1. Al5P3NSb [R3m]: DFT (LDA) (remark: doubtful: it includes the strain energy of another functional's geometry) E_f -0.48 eV/atom
2. ordered CdS0.4Te0.6 [Imm2, orthorhombic]: Stillinger-Weber (force field) compression modulus 49 GPa
3. Ba2Cd2In [Immm]: DFT-r2SCAN (remark: doubtful: two programs disagree under PBEsol) average distance from each atom to its closest neighbor 3.259 Å, b-axis length 6.345 Å, cell length c 10.86 Å
4. Pt3Au [P4/mmm]: DFT-PBEsol phonon-limited basal-plane resistivity at room temperature 11.12 μΩ·cm, ρc (phonon-limited, 300 K) 12.77 μΩ·cm, λep 0.431, conduction-electron mean free path at room temperature 6.678 nm
5. V8Ni3Pd [C2/m, monoclinic]: DFT-r2SCAN atomic volume 12.5 Å³ per atom
6. MgLaAg2Ga2 [P-3m1, trigonal]: DFT-r2SCAN (remark: without LO-TO splitting) maximum zone-center phonon frequency (no LO-TO splitting) 223 cm-1
7. Sc4InB2S [P-6m2]: DFT-r2SCAN DOS within ~0.2 eV of EF 0.640 states/eV per atom
8. TiHf2O6 [P-31m, trigonal]: DFT-r2SCAN (remark: without LO-TO splitting) maximum zone-center phonon frequency (no LO-TO splitting) 745 cm-1
9. TiW4 [I4/m]: EAM (force field) lowest zone-center optical phonon frequency (negative if imaginary) 127.4 cm-1
10. ordered Sn0.5Ge0.5C3 [P3m1, trigonal]: DFT-HSE06 lowest zone-center optical phonon frequency (negative if imaginary) 100.8 cm-1
11. PdGa2 [Fm-3m, cubic]: DFT (LDA) elastic constant C44 27.61 GPa, Poisson's ratio (Voigt–Reuss–Hill average) 0.416, aggregate compressional wave velocity VP 4.299 km s⁻¹, polycrystalline transverse sound velocity 1.627 km s⁻¹, Debye temperature from elastic wave velocities 215.5 K
12. Be5Sc [P6/mmm]: LDA+SOC DOS within ~0.2 eV of EF 0.288 states/eV per atom
13. magnesium germanium nitride [R3m, rhombohedral], -0.5% [0001] uniaxial strain: DFT-r2SCAN unit-cell edge length a 3.201 Å, cell length c 16.07 Å, calculated density 4.363 g cm⁻³, average distance from each atom to its closest neighbor 1.872 Å, shortest Ge–neighbor distance in the first coordination shell 1.755 Å, longest center-to-vertex distance in the Ge coordination polyhedron 1.755 Å; vs experiment: unstrained MgGeN2 (Pna21): density 4.41 g/cm³ (X-ray density, X-ray powder diffraction)
14. Pd2PtTe3Se3 [R3, rhombohedral]: DFT-PBEsol DOS within ~0.4 eV of EF 0.421 states/eV per atom, Hill shear modulus 31.85 GPa, Hill-averaged Young's modulus 83.41 GPa, highest zone-center phonon frequency of the computed cell 197.5 cm-1, alloy formation enthalpy from the P3m1 parent compounds PdTeSe and PtTeSe 2.213 meV atom⁻¹, Poisson's ratio (Voigt–Reuss–Hill average) 0.309
15. Ti4Pt4PbSi3 [I-42m, tetragonal]: DFT-PBEsol (remark: doubtful) average high-frequency dielectric constant 19.32, κl,avg (300 K) 14.54 W/mK, lattice contribution to the thermal conductivity normal to the c axis at room temperature 14.98 W/mK, c-axis component of the lattice thermal conductivity tensor at room temperature 13.66 W/mK, isotropic average of the lattice thermal conductivity tensor at room temperature in the absence of isotopic disorder 14.76 W/mK, directionally averaged long-wavelength refractive index 4.396
16. PNO [P32]: WC (remark: doubtful: it includes the strain energy of another functional's geometry) ΔE relative to I212121 30.69 meV atom⁻¹